{"compound": "(11-20)-oriented ordered In0.5Ga0.5N surface", "space_group": "P3m1", "system": "thickness t = 8.4 Å", "method": "PBEsol", "electron affinity χ [eV]": 4.70}
{"compound": "LiAlO2", "space_group": "P41212", "system": "(001) surface, 4.7 Å film", "method": "PBEsol+D3", "electron affinity χ [eV]": 2.59}
{"compound": "ScAlN2", "space_group": "P4/mmm", "system": "(110) surface, 8.7 Å film", "method": "PBEsol", "electron affinity χ [eV]": 2.42}
{"compound": "(11-20)-oriented ScAlO3 surface", "space_group": "R3c", "system": "thickness t = 7.6 Å", "method": "PBEsol", "electron affinity χ [eV]": 2.87}